Simulation summary

Q: What does r²SCAN + Boltzmann transport give for bcc W(110) roughened by a compact island of about half a monolayer of its own atoms (surface area per cell: 114 Å²) (remark: this method missed its lab check)?
A: The diffuseness 1 - p of electron scattering (share of drift momentum lost, 0 if specular) is 0.703, the added resistivity times thickness per surface of a thick film (averaged over current directions) is 10.23 μΩ cm nm, the added resistivity times thickness per surface of a thick film (current along [001]) is 13.14 μΩ cm nm and the added resistivity times thickness per surface of a thick film (current along [1-10]) is 7.32 μΩ cm nm.